Q: What does DD-r²SCAN give for Zr-site Y complexed with a H interstitial (Y_Zr–H_i) in m-O2Zr (in its lowest form at each charge) (remark: the pair may not be bound; not checked against measurements)?
A: The lowest eigenvalue of the elastic dipole tensor in charge state -2, with the Fermi level at the VBM (positive for lattice expansion) is 9.6 eV, the elastic dipole tensor, middle principal component, q = -2, EF at VBM, positive if the defect expands the lattice is 12.4 eV and the elastic dipole tensor, max. principal value (q = -2, EF at VBM, > 0 for expansion) is 23.0 eV.

Task: estimate the r²SCAN+rVV10 result for Ti_Mo with an adjacent Te vacancy in freestanding single-layer 2H-MoTe2 (remark: not checked against measurements).
Answer: association energy (> 0 is attractive) for neutral defects 0.46 eV

Q: What does RPBE//rev-vdW-DF2 give for Zn(C2H5)2 adsorbed on Mo(110) precovered with 2.3 (Cp) per nm² (1.75 nm² cell) (remark: the same calculation in rev-vdW-DF2 missed its lab check on clean surfaces; an adsorbed state may be short-lived; it may split as it lands; the clean surface's cell may differ in width)?
A: The shift in adsorption energy vs. the clean surface (positive if weaker) is 0.73 eV.

Q: What does optB86b-vdW on r²SCAN geometries give for Ni-site La (LaNi) in Ni-Al compound Ni2Al3 (P-3m1, no. 164) (rich limits set by the pure elements or spontaneous vacancies, ignoring other compounds) (remark: not checked against measurements)?
A: The heat of solution of bulk lanthanum at the Ni-rich limit is 2.96 eV and the heat of solution of bulk lanthanum at the Al-rich limit is 1.42 eV.

Q: What does CCSD(T)//ωB97X-D3(BJ) give for the gas-phase ion-pair formation e⁻ + PMe2Ph → PMe2⁺ + Ph⁻ + e⁻ (remark: not checked against measurements)?
A: The thermochemical threshold Eth(0 K) is 10.45 eV.

Task: estimate the ωB97X-D3(BJ) result for the IrCl3·(CH3)2NNH2 adduct preceding gas-phase protolysis to Ir(CH3N(CH3)NH)Cl2 and HCl (triplet).
Answer: entropy relative to the separated reactants at 298 K and 1 bar -185.3 J/(mol K), q_Hirshfeld (first reactant fragment) -0.34 e and summed atomic spin populations Σρ_spin of the reactant 1 fragment 1.97

Task: estimate the r2SCAN result for Ca on Ta's site in Ta4N5 (I4/m) (remark: not checked against measurements).
Answer: heat of solution of calcium (references: bulk Ca and bulk Ta) 0.40 eV

Q: What does PBEsol on HSE06 geometries give for Ag on Si's site in 4H-SiC (P63mc) (4H polytype, charge 0, spin 3/2, on the hexagonal site of Si, about C3v symmetry, nucleus: Ag with 4 C at 2.14 to 2.15 Å, part of the defect and with the most spin)?
A: The local spin population from Voronoi analysis is 0.474 electrons.

Q: What does r2SCAN give for an In atom (with a share of the trapped electrons; neighbours O at 2.05, 2.19, 2.28 and 2.47 Å; nearest metal In at 2.89 Å; 5.79 Å from the defect) at interstitial H (charge -1; as a hydroxyl; nearest metals In at 2.6 Å, In at 2.7 Å, In at 2.8 Å, Zn at 3.2 Å and In at 3.2 Å) in a-In–Ga–Zn–O with cation ratio In:Ga:Zn = 4:1:1 (remark: such values missed their lab check, which had only other elements; a learned potential made the glass; it may ionize in a larger cell; metals trap two of the electrons, and in HSE06 such forms are almost never as stable as charge +1; the sign means little, as η is near 1)?
A: The QCC C_Q for In-115 is -305 MHz and the quadrupolar asymmetry is 0.92.

Task: estimate the harmonic transition-state theory on RPBE//rev-vdW-DF2 result for the reaction Mo((CH3)3CN)2(N(CH3)2)2* → Mo((CH3)3CN)(N(CH3)2)2* + (CH3)3CN* on Si-terminated tetragonal MoSi2(112) precovered with 4.8 Cl per nm² (1.65 nm² cell) (remark: the surface itself rearranges; the layer rearranges into a higher form than its reference, and a lower one may exist; only an estimate, as no saddle converged; may be too fast, as any rise to the separated fragments isn't counted; the reactant is unbound in this method, so this means little).
Answer: log10 k_fwd (s⁻¹) at 200 °C -24.5, log10 k_fwd (s⁻¹) at 300 °C -18.2 and log10 k_fwd (s⁻¹) at 400 °C -13.8

Task: estimate the RPBE-D3(0) on r²SCAN+rVV10 geometries result for one NH3 molecule on free-standing monolayer h-BN with a 16-atom hole (four rings, fused as in pyrene) whose 10 rim atoms each carry one H (the relaxed defect's two sides differ, and one is called the upper) (remark: r2SCAN+rVV10 missed its lab check on the few such cases measured; partly strain, at r2SCAN+rVV10's lattice constant).
Answer: barrier to pass through the sheet from its deepest physisorption well 0.048 eV

Q: What does harmonic transition-state theory on r²SCAN+rVV10//rev-vdW-DF2 give for the reaction Ir(C2H4)2(Cp)* → Ir(C2H4)(Cp)* + C2H4* on Ir(111) precovered with 5.0 O per nm² (1.61 nm² cell) (remark: the same calculation in rev-vdW-DF2 missed its lab check on clean surfaces' barriers; may be too fast, as any rise to the separated fragments isn't counted)?
A: The log10 k_fwd (s⁻¹) at 200 °C is 0.3, the log10 k_fwd (s⁻¹) at 300 °C is 2.8 and the log10 k_fwd (s⁻¹) at 400 °C is 4.6.

Q: What does RPBE on r²SCAN geometries give for vanadium-site Nb (Nb_V) in VN (vanadium nitride) (P-6m2, no. 187) (remark: not checked against measurements)?
A: The heat of solution of niobium (references: bulk Nb and bulk V) is 0.56 eV.

Task: estimate the r²SCAN+rVV10 result for an Al atom (bonded to 3 N, and to Ru of the surface) of intact adsorbed Al(NMe2)3 on Ru(0001) slab with H adatoms in threefold fcc sites at full monolayer coverage (coverage 0.99 per nm²) (remark: a bond of the surface opens).
Answer: length of the shortest aluminum–nitrogen bond 1.81 angstrom, Al-N bond length (max) 1.90 angstrom, Al–Ru(surf) bond length 2.63 angstrom and vertical offset Δz from the highest non-H atom of the pre-adsorption surface 2.5 angstrom

Q: What does r2SCAN give for C at a vacancy of Au near Au on Al's site in Au-Al compound AuAl (P2_1/m, no. 11) (replacing one 2e Al atom whose nearest neighbor is Au at 2.59 Å, cell with β = 92°) (remark: not checked against measurements; may depend on the cell's size)?
A: The formation energy relative to that of interstitial C next to a vacancy of Al, vacancy on the 2e Al site whose nearest neighbor is Au at 2.59 Å is -0.82 eV.

Task: estimate the rev-vdW-DF2 result for the dissociation of adsorbed Si2H6 into adsorbed SiH3SiH2 and H on Ni/Si-terminated NiSi(010) (b < a < c setting) (remark: this method missed its lab check; further bonds break past the saddle).
Answer: ETS − E(gas-phase reactant) -1.31 eV